When the reaction O-H* + HfCl4 → O-HfCl3* + HCl at a full inhibitor layer of bis(dimethylamino)dimethylsilane (bound by SiMe2(NMe2)2 + H* → SiC4H12N* + C2H7N; 2.0 per nm²) on amorphous TiO2 surface with an OH density of 4.1 nm⁻² (slab cell with a surface area of 1.46 nm²) is calculated with r2SCAN+rVV10 (remark: not checked against measurements; one patch of a glass that a learned potential made; the separated products may be too high), the E(separated products) − E(separated reactants) is -0.15 eV.